With r2SCAN with HSE06 band edges, we obtain for a Zr substitutional on Tm in TmAgSe2 in P212121, #19 a number of unpaired electrons outside 4f shells in charge state +1 of 0.00, a number of unpaired electrons outside 4f shells in charge state 0 of 1 and a number of unpaired electrons outside 4f shells in charge state -1 of 2.
With r2SCAN with HSE06 band edges, we obtain for a Nd substitutional on Sr in tetragonal strontium magnesium tungstate (remark: further charges may be stable) a number of unpaired electrons outside 4f shells in charge state +1 of 0.00 and a number of unpaired electrons outside 4f shells in charge state 0 of 1.
With r2SCAN with HSE06 band edges, we obtain for Ce on Ho's site in HoAsO4 in I41/amd a number of unpaired electrons outside 4f shells in charge state +1 of 0.00, a number of unpaired electrons outside 4f shells in charge state 0 of 1, a number of unpaired electrons outside 4f shells in charge state -2 of 1 and a number of unpaired electrons outside 4f shells in charge state -3 of 0.00.
Calculations on a Mg substitutional on Tb in zircon-type terbium phosphate with r2SCAN with HSE06 band edges (remark: further charges may be stable) yield a number of unpaired electrons outside 4f shells in charge state 0 of 1 and a number of unpaired electrons outside 4f shells in charge state -1 of 0.00.
Calculations on Mo on Er's site in ErMoO4F in P21/c with r2SCAN with HSE06 band edges yield a number of unpaired electrons outside 4f shells in charge state +3 of 0.00, a number of unpaired electrons outside 4f shells in charge state +2 of 1, a number of unpaired electrons outside 4f shells in charge state +1 of 2, a number of unpaired electrons outside 4f shells in charge state 0 of 3 and a number of unpaired electrons outside 4f shells in charge state -1 of 2.
With r2SCAN with HSE06 band edges, we obtain for an Er substitutional on Ti in baddeleyite-type titanium dioxide a number of unpaired electrons outside 4f shells in charge state +1 of 0.00, a number of unpaired electrons outside 4f shells in charge state 0 of 1 and a number of unpaired electrons outside 4f shells in charge state -1 of 0.00.
With r2SCAN+rVV10 with HSE06 band edges, we obtain for a Zr substitutional on Tb in Rb2TbScTe4 in P2/m, #10 a number of unpaired electrons outside 4f shells in charge state +1 of 0.00, a number of unpaired electrons outside 4f shells in charge state 0 of 1 and a number of unpaired electrons outside 4f shells in charge state -1 of 2.
Calculations on Dy on Na's site in Na3DyCl6 in P21/c (site 4e at 0.21 0.09 0.74) with r2SCAN+rVV10 with HSE06 band edges yield a number of unpaired electrons outside 4f shells in charge state +2 of 0.00, a number of unpaired electrons outside 4f shells in charge state +1 of 1, a number of unpaired electrons outside 4f shells in charge state 0 of 2 and a number of unpaired electrons outside 4f shells in charge state -1 of 1.